DFT results

Task: estimate the HISS result for tetragonal Sm4SbSe3 (No. 139) (biaxially strained by -2% in the (001) plane) (remark: doubtful: the cells may be in different spin or electronic states, so their differences needn't come from the stated change).
Answer: largest spin moment on one atom 5.822 μB

Q: What does r²SCAN give for Sr2PtAuIn12 (I4/mmm)?
A: The bulk modulus is 54 GPa.

Q: What does PBEsol give for tetragonal FePtNiCu (No. 119) (remark: doubtful)?
A: The magnetocrystalline anisotropy (positive for an easy axis) is 0.070 meV/atom.

Q: What does LDA give for tetragonal Sc2FeAlC (No. 123) (P = 9 GPa)?
A: The density of states within about 0.2 eV of the Fermi level is 0.515 states/eV per atom.

Task: estimate the SOGGA result for orthorhombic TaRuCoAl (No. 47).
Answer: lowest optical phonon at the zone centre (negative if imaginary) 148.6 cm⁻¹

Task: estimate the r²SCAN result for monoclinic Bi2PS2 (No. 12) (remark: doubtful).
Answer: electron effective mass 0.26 electron masses

Task: estimate the r²SCAN result for cubic HfFe2 (No. 227).
Answer: formation energy -0.26 eV per atom

Q: What does PBEsol give for tetragonal HfOs4Zn2Ge (No. 123)?
A: The volume is 14.3 Å³ per atom.

Task: estimate the PET-OMat-S (machine-learned potential) result for trigonal Co7Al2 (No. 164).
Answer: formation energy -0.18 eV per atom

Task: estimate the HSE06 result for trigonal Au5Cu4Ge2Sb (No. 156) (remark: doubtful: it includes the strain energy of another functional's geometry).
Answer: formation energy 0.08 eV per atom

Task: estimate the r²SCAN result for Ag5Co2S4Br (Imm2).
Answer: magnetic moment 0.00 μB per atom

Task: estimate the r²SCAN result for NbCr2InB4 (Pmmm) (on the lattice of VCr2InB4).
Answer: density of states within about 0.2 eV of the Fermi level 0.426 states/eV per atom

Task: estimate the MACE-MPA-0 (machine-learned potential) result for tetragonal NaGeO (No. 139).
Answer: formation energy -1.14 eV per atom

Task: estimate the evGW@r2SCAN result for rhombohedral NiMoF6 (No. 148) (uniaxially strained by +1.2% along [0001]).
Answer: theoretical band gap 4.41 eV

Task: estimate the r²SCAN result for tetragonal SrCrO2 (No. 123) (biaxially strained by +2% in the (100) plane).
Answer: magnetic moment 0.00 μB per atom

Task: estimate the OFR2 result for tetragonal Ir2PbB2 (No. 139) (remark: doubtful).
Answer: density of states within about 0.2 eV of the Fermi level 0.505 states/eV per atom

Q: What does r²SCAN give for Zr2RuGe2 (P4/mbm)?
A: The lattice constant a is 6.474 Å, the lattice constant c is 4.168 Å, the density is 8.151 g/cm³, the mean distance to the nearest neighbour is 2.590 Å, the shortest distance from Zr to its first shell of neighbours is 2.711 Å and the longest distance from Zr to its first shell of neighbours is 3.388 Å.

Q: What does r²SCAN give for trigonal Al6N2P3As (No. 156) (P = 8 GPa)?
A: The lattice constant a is 3.547 Å, the lattice constant c is 17.67 Å, the density is 3.085 g/cm³, the mean distance to the nearest neighbour is 2.093 Å, the shortest distance from P to its first shell of neighbours is 2.238 Å and the longest distance from P to its first shell of neighbours is 2.312 Å.

Task: estimate the LDA result for tetragonal CrNi3 (No. 139).
Answer: formation energy -0.03 eV per atom

Task: estimate the PET-MAD-S 1.6 (machine-learned potential) result for V3ZnN2 (P63/mmc) (remark: without LO-TO splitting).
Answer: highest zone-center phonon 565 cm⁻¹

Task: estimate the SevenNet-0 (machine-learned potential) result for Rh3Zn2In (P4/mmm).
Answer: volume 15.0 Å³ per atom

Q: What does rev-vdW-DF2 give for trigonal ZrSeTe (No. 156) (biaxially strained by -2.4% in the (0001) plane)?
A: The density of states within about 0.2 eV of the Fermi level is 0.309 states/eV per atom, the energy relative to the unstrained cell is 11.13 meV/atom and the mean in-plane stress, positive in tension is -2.559 GPa.

Task: estimate the PET-OMat-S (machine-learned potential) result for tetragonal CuBeSe2 (No. 122) (uniaxially strained by -0.5% along [110]).
Answer: volume 18.9 Å³ per atom

Q: What does LDA give for Sr3Sb2P (P-62m) (remark: doubtful: it includes the strain energy of another functional's geometry)?
A: The formation energy is -1.01 eV per atom.